Computed values

| Compound | Symmetry | Functional | Result |
|---|---|---|---|
| ZrIBr | Pnma | rev-vdW-DF2 | density 5.75 g/cm³; energy above competing phases 8 meV/atom |
| Ca₂CdWO₆ | P2₁/c | r2SCAN | density 6.21 g/cm³; energy above competing phases 9 meV/atom; cohesive energy 5.66 eV/atom |
| Heusler DyPd₂Sn | - | r2SCAN | density 10.71 g/cm³; energy above competing phases 17 meV/atom; states at Fermi level 0.47 per eV per atom |
| LaScSiH | I4/mmm | r2SCAN | density 4.48 g/cm³; energy above competing phases 34 meV/atom; cohesive energy 4.48 eV/atom; states at Fermi level 0.31 per eV per atom |
| ReTc₂C | P6̄m2 | r2SCAN | density 13.48 g/cm³; energy above competing phases 3 meV/atom; cohesive energy 6.98 eV/atom; states at Fermi level 0.53 per eV per atom |
| CoBeAl | I4mm | r2SCAN | density 5.04 g/cm³; cohesive energy 4.36 eV/atom; states at Fermi level 0.321 per eV per atom |
| Tc2RuSi2 | I4/mmm | r2SCAN | density 9.13 g/cm³; cohesive energy 6.13 eV/atom; states at Fermi level 0.398 per eV per atom |
| Y4Sn3Si | Amm2 | r2SCAN | density 5.88 g/cm³; states at Fermi level 0.52 per eV per atom |